Relaxed structures from a DFT study of CO adsorbed on Al/Cu-terminated θ-CuAl2(101)

They can include metastable forms and reference structures, such as a clean host or a free molecule. Learned potentials proposed many of the starting structures, and made any amorphous part.

A slab (Al48CCu24O), relaxed in rev-vdW-DF2 with the first 30 atoms held:
74
Lattice="12.0884 0 0 -3.0221 11.6434 0 0 0 22.5" pbc="T T F"
Al 3.979 2.763 6
Al 10.023 2.763 6
Al 0.957 6.644 6
Al 7.001 6.644 6
Al -2.065 10.525 6
Al 3.979 10.525 6
Cu 0 1.254 6.348
Cu 6.044 1.254 6.348
Cu 3.022 5.135 6.348
Cu 9.066 5.135 6.348
Cu 0 9.016 6.348
Cu 6.044 9.016 6.348
Al 0.957 3.626 6.696
Al 7.001 3.626 6.696
Al 3.979 7.507 6.696
Al 10.023 7.507 6.696
Al 0.957 11.388 6.696
Al 7.001 11.388 6.696
Al 2.065 1.235 7.896
Al 8.11 1.235 7.896
Al -0.957 5.116 7.896
Al 5.088 5.116 7.896
Al 2.065 8.997 7.896
Al 8.11 8.997 7.896
Cu 3.022 3.607 8.244
Cu 9.066 3.607 8.244
Cu 0 7.488 8.244
Cu 6.044 7.488 8.244
Cu 3.022 11.369 8.244
Cu 9.066 11.369 8.244
Al 5.084 2.088 8.595
Al 11.112 2.076 8.59
Al 2.033 5.954 8.583
Al 8.077 5.956 8.592
Al -0.974 9.847 8.593
Al 5.07 9.857 8.581
Al 3.959 7.478 9.686
Al 0.962 3.564 9.755
Al 7.01 3.567 9.802
Al 10.035 7.447 9.753
Al 0.966 11.328 9.752
Al 7.01 11.332 9.754
Cu 3.006 2.046 10.14
Cu 9.055 2.04 10.143
Cu -0.015 5.923 10.147
Cu 3.005 9.813 10.15
Cu 9.05 9.805 10.142
Cu 6.019 5.908 10.179
Al 0.959 0.498 10.505
Al 7.04 0.476 10.48
Al 3.985 4.383 10.505
Al 10.046 4.362 10.507
Al 0.95 8.265 10.502
Al 6.998 8.26 10.506
Al 5.061 1.958 11.581
Al 8.112 5.899 11.59
Al 11.085 1.995 11.652
Al 2.026 5.885 11.655
Al 5.035 9.745 11.658
Al -1.008 9.767 11.655
Cu 3.036 0.438 12.026
Cu 9.103 0.399 12.037
Cu 0.026 4.309 12.032
Cu 2.983 8.227 12.035
Cu 9.098 8.191 12.027
Cu 6.071 4.321 12.15
Al 4.706 6.585 12.208
Al 7.721 2.44 12.334
Al 1.661 2.522 12.339
Al -1.339 6.411 12.343
Al 7.713 10.265 12.345
Al 1.645 10.303 12.352
C 5.583 4.555 13.926
O 5.335 4.524 15.051

A slab (Al48CCu24O), relaxed in rev-vdW-DF2 with the first 30 atoms held:
74
Lattice="12.0884 0 0 -3.0221 11.6434 0 0 0 22.5" pbc="T T F"
Al 3.979 2.763 6
Al 10.023 2.763 6
Al 0.957 6.644 6
Al 7.001 6.644 6
Al -2.065 10.525 6
Al 3.979 10.525 6
Cu 0 1.254 6.348
Cu 6.044 1.254 6.348
Cu 3.022 5.135 6.348
Cu 9.066 5.135 6.348
Cu 0 9.016 6.348
Cu 6.044 9.016 6.348
Al 0.957 3.626 6.696
Al 7.001 3.626 6.696
Al 3.979 7.507 6.696
Al 10.023 7.507 6.696
Al 0.957 11.388 6.696
Al 7.001 11.388 6.696
Al 2.065 1.235 7.896
Al 8.11 1.235 7.896
Al -0.957 5.116 7.896
Al 5.088 5.116 7.896
Al 2.065 8.997 7.896
Al 8.11 8.997 7.896
Cu 3.022 3.607 8.244
Cu 9.066 3.607 8.244
Cu 0 7.488 8.244
Cu 6.044 7.488 8.244
Cu 3.022 11.369 8.244
Cu 9.066 11.369 8.244
Al 5.071 2.086 8.593
Al 11.114 2.094 8.581
Al 2.047 5.957 8.589
Al 8.108 5.97 8.597
Al -0.989 9.838 8.589
Al 5.055 9.836 8.582
Al 6.982 11.359 9.687
Al 0.966 3.569 9.754
Al 7.011 3.566 9.753
Al 3.985 7.445 9.755
Al 10.034 7.449 9.805
Al 0.97 11.328 9.752
Cu 3.007 2.043 10.142
Cu 9.049 2.05 10.15
Cu -0.011 5.92 10.143
Cu 6.029 5.928 10.141
Cu 3.009 9.804 10.146
Cu 9.042 9.791 10.178
Al 0.953 0.498 10.506
Al 6.995 0.503 10.502
Al 3.982 4.379 10.504
Al 10.06 4.357 10.479
Al 0.982 8.241 10.505
Al 7.012 8.261 10.508
Al 8.083 5.843 11.587
Al -0.949 9.784 11.58
Al 5.037 2.005 11.655
Al 11.079 1.982 11.657
Al 2.02 5.875 11.651
Al 5.048 9.765 11.653
Cu 3.056 0.43 12.026
Cu 9.028 0.464 12.035
Cu 0.038 4.278 12.036
Cu 6.059 4.319 12.027
Cu 3.049 8.189 12.032
Cu 9.102 8.204 12.151
Al 7.719 10.454 12.207
Al 1.669 2.501 12.345
Al -1.349 6.311 12.335
Al 4.684 6.401 12.339
Al 1.684 10.29 12.343
Al 7.69 2.54 12.352
C 8.726 8.498 13.944
O 8.564 8.522 15.085

A slab (Al48CCu24O), relaxed in rev-vdW-DF2 with the first 30 atoms held:
74
Lattice="12.0884 0 0 -3.0221 11.6434 0 0 0 22.5" pbc="T T F"
Al 3.979 2.763 6
Al 10.023 2.763 6
Al 0.957 6.644 6
Al 7.001 6.644 6
Al -2.065 10.525 6
Al 3.979 10.525 6
Cu 0 1.254 6.348
Cu 6.044 1.254 6.348
Cu 3.022 5.135 6.348
Cu 9.066 5.135 6.348
Cu 0 9.016 6.348
Cu 6.044 9.016 6.348
Al 0.957 3.626 6.696
Al 7.001 3.626 6.696
Al 3.979 7.507 6.696
Al 10.023 7.507 6.696
Al 0.957 11.388 6.696
Al 7.001 11.388 6.696
Al 2.065 1.235 7.896
Al 8.11 1.235 7.896
Al -0.957 5.116 7.896
Al 5.088 5.116 7.896
Al 2.065 8.997 7.896
Al 8.11 8.997 7.896
Cu 3.022 3.607 8.244
Cu 9.066 3.607 8.244
Cu 0 7.488 8.244
Cu 6.044 7.488 8.244
Cu 3.022 11.369 8.244
Cu 9.066 11.369 8.244
Al 5.062 2.083 8.583
Al 11.133 2.103 8.582
Al 8.098 5.945 8.576
Al 2.06 5.967 8.613
Al -0.986 9.845 8.6
Al 5.058 9.844 8.579
Al 7.007 3.546 9.734
Al 6.989 11.334 9.736
Al 0.976 3.58 9.764
Al 4.017 7.451 9.799
Al 10.037 7.456 9.755
Al 0.966 11.332 9.757
Cu 3.014 2.047 10.145
Cu 9.073 2.041 10.138
Cu 3.004 9.812 10.148
Cu -0.003 5.941 10.169
Cu 6.04 5.912 10.152
Cu 9.027 9.819 10.179
Al 7.069 8.204 10.389
Al 0.97 0.508 10.507
Al 7.002 0.542 10.489
Al 10.116 4.326 10.478
Al 3.973 4.412 10.531
Al 0.981 8.241 10.53
Al 8.103 5.728 11.607
Al -1.012 9.737 11.636
Al 5.04 2.022 11.65
Al 11.109 1.989 11.681
Al 2.094 5.905 11.702
Al 5.046 9.819 11.676
Cu 3.053 0.416 12.024
Cu 9.072 0.472 12.03
Cu 6.043 4.337 12.03
Cu 3.097 8.195 12.03
Cu 0.056 4.318 12.051
Cu 8.997 8.134 12.057
Al 1.706 2.539 12.336
Al 7.707 2.562 12.339
Al -1.379 6.384 12.339
Al 7.728 10.39 12.349
Al 1.639 10.239 12.367
Al 4.996 6.65 12.482
C 6.873 8.543 12.493
O 6.263 7.737 13.339

A slab (Al48CCu24O), relaxed in rev-vdW-DF2 with the first 30 atoms held:
74
Lattice="12.0884 0 0 -3.0221 11.6434 0 0 0 22.5" pbc="T T F"
Al 3.979 2.763 6
Al 10.023 2.763 6
Al 0.957 6.644 6
Al 7.001 6.644 6
Al -2.065 10.525 6
Al 3.979 10.525 6
Cu 0 1.254 6.348
Cu 6.044 1.254 6.348
Cu 3.022 5.135 6.348
Cu 9.066 5.135 6.348
Cu 0 9.016 6.348
Cu 6.044 9.016 6.348
Al 0.957 3.626 6.696
Al 7.001 3.626 6.696
Al 3.979 7.507 6.696
Al 10.023 7.507 6.696
Al 0.957 11.388 6.696
Al 7.001 11.388 6.696
Al 2.065 1.235 7.896
Al 8.11 1.235 7.896
Al -0.957 5.116 7.896
Al 5.088 5.116 7.896
Al 2.065 8.997 7.896
Al 8.11 8.997 7.896
Cu 3.022 3.607 8.244
Cu 9.066 3.607 8.244
Cu 0 7.488 8.244
Cu 6.044 7.488 8.244
Cu 3.022 11.369 8.244
Cu 9.066 11.369 8.244
Al 5.07 2.092 8.576
Al 11.128 2.102 8.588
Al 8.098 5.939 8.581
Al 2.045 5.971 8.605
Al 5.072 9.847 8.588
Al -0.964 9.861 8.589
Al 7.017 3.535 9.739
Al 0.948 3.593 9.763
Al 4.009 7.432 9.78
Al 10.036 7.473 9.75
Al 0.986 11.337 9.757
Al 7.002 11.33 9.761
Cu 3.007 2.061 10.149
Cu 6.059 5.884 10.148
Cu 9.063 9.855 10.15
Cu 9.07 2.038 10.158
Cu -0.047 5.952 10.191
Cu 3.045 9.793 10.157
Al 7.154 8.177 10.299
Al 0.976 0.531 10.498
Al 7.044 0.475 10.507
Al 3.963 4.408 10.533
Al 9.982 4.378 10.509
Al 0.995 8.249 10.537
Al 5.056 1.976 11.613
Al -0.982 9.778 11.641
Al 11.093 1.985 11.673
Al 2.055 5.892 11.7
Al 5.093 9.708 11.818
Cu 3.055 0.435 12.022
Cu 9.088 0.414 12.042
Cu 6.033 4.268 12.003
Cu 9.098 8.268 12.035
Cu -0.028 4.329 12.052
Cu 3.106 8.186 12.05
Al 7.764 6.054 12.186
Al 7.71 2.513 12.34
Al 1.664 2.556 12.332
C 6.894 8.467 12.307
Al -1.518 6.355 12.363
Al 4.912 6.583 12.441
Al 1.665 10.265 12.362
Al 7.737 10.355 12.416
O 6.534 7.337 13.12

A slab (Al48CCu24O), relaxed in rev-vdW-DF2 with the first 30 atoms held:
74
Lattice="12.0884 0 0 -3.0221 11.6434 0 0 0 22.5" pbc="T T F"
Al 3.979 2.763 6
Al 10.023 2.763 6
Al 0.957 6.644 6
Al 7.001 6.644 6
Al -2.065 10.525 6
Al 3.979 10.525 6
Cu 0 1.254 6.348
Cu 6.044 1.254 6.348
Cu 3.022 5.135 6.348
Cu 9.066 5.135 6.348
Cu 0 9.016 6.348
Cu 6.044 9.016 6.348
Al 0.957 3.626 6.696
Al 7.001 3.626 6.696
Al 3.979 7.507 6.696
Al 10.023 7.507 6.696
Al 0.957 11.388 6.696
Al 7.001 11.388 6.696
Al 2.065 1.235 7.896
Al 8.11 1.235 7.896
Al -0.957 5.116 7.896
Al 5.088 5.116 7.896
Al 2.065 8.997 7.896
Al 8.11 8.997 7.896
Cu 3.022 3.607 8.244
Cu 9.066 3.607 8.244
Cu 0 7.488 8.244
Cu 6.044 7.488 8.244
Cu 3.022 11.369 8.244
Cu 9.066 11.369 8.244
Al 5.067 2.082 8.595
Al 11.109 2.083 8.573
Al 2.046 5.96 8.589
Al 8.09 5.969 8.582
Al -0.977 9.839 8.589
Al 5.066 9.844 8.586
Al 0.962 3.568 9.736
Al 10.029 7.452 9.748
Al 7.021 3.566 9.756
Al 3.985 7.447 9.753
Al 0.959 11.328 9.751
Al 7.007 11.33 9.752
Cu 2.99 2.036 10.138
Cu -0.024 5.924 10.14
Cu 6.027 5.921 10.145
Cu 2.994 9.8 10.144
Cu 9.047 9.813 10.147
Cu 9.079 2.04 10.189
Al 6.98 0.493 10.494
Al 3.977 4.378 10.498
Al 10.039 4.35 10.534
Al 7.011 8.246 10.495
Al 0.952 8.255 10.504
Al 0.893 0.529 10.558
Al 5.019 2.004 11.648
Al 2.024 5.882 11.647
Al 8.067 5.871 11.64
Al 5.02 9.717 11.646
Al -1.005 9.762 11.633
Al 11.057 2.024 11.789
Cu 3.03 0.425 12.023
Cu 9.012 0.366 12.017
Cu 0.043 4.335 12.028
Cu 6.05 4.313 12.026
Cu 3.022 8.181 12.03
Cu 9.084 8.184 12.024
Al 7.67 2.509 12.322
Al 1.717 2.573 12.323
Al -1.364 6.404 12.335
Al 4.689 6.415 12.343
Al 1.652 10.28 12.344
Al 7.683 10.257 12.328
C 10.666 1.973 13.788
O 10.602 1.958 14.937
